DFT results

| Formula | Space group | System | Functional | Calculated E_g^dir [eV] | observed |
|---|---|---|---|---|---|
| monoclinic Cd4S3Se | Pm | - | PBEsol+D3(BJ) | 1.021 | - |
| tetragonal Ba2TiSnO6 | P4/mmm | +4.5% uniaxial strain along [110] | PBE | 1.816 | - |
| trigonal Sc3InAl2N6 | P3m1 | at 2 GPa | HSEsol | 2.457 | - |
| 2H-tungsten(IV) telluride | - | - | rev-vdW-DF2 | 1.004 | - |
| orthorhombic Sc3AlGaN5 | Imm2 | - | PW91 | 1.085 | - |
| Mo2SSe3 | - | ultrathin sheet, -0.75% biaxial strain in its plane | PBE0@PBE | 2.764 | - |
| 4H-carborundum | P6_3mc | +2% biaxial strain in the (0001) plane | HSE06@PBE | 4.341 | unstrained SiC (cubic, F-43m): smallest direct gap = 6.0 eV (300 K) |
| cubic Mg3ZnO4 | Pm-3m | - | r2SCAN | 4.238 | - |